Computed values

Co6N (space group P-31m, no. 162), nonmagnetic calculation
functional: WC
remark: doubtful: it includes the strain energy of another functional's geometry
energy relative to the ferromagnetic start: 127.0 meV per Co atom

ordered CoAl0.5In0.5O4 (space group P-1, no. 2), nonmagnetic calculation
functional: OFR2
remark: doubtful: it includes the strain energy of another functional's geometry
energy relative to the ferromagnetic start: 234.3 meV per Co atom